DFT results

We ran LDA on PBEsol geometries on chemical (antisite) disorder in AlNi [Pm-3m, No. 221] (long-range order parameter 0.91, where 1 is ordered and 0 random) and found that its density of states at the Fermi level is 0.40 states/(eV atom) and its total energy per atom referenced to the perfect lattice is 0.065 eV per atom.
When randomly placed C atoms on Si sites in CoSi2 [Fm-3m] (2.9 per 100 lattice sites, or 4% of the Si sites) is calculated with LDA on PBEsol geometries (remark: many defects may have changed form on relaxing), the density of states at the Fermi level is 0.32 states/(eV atom).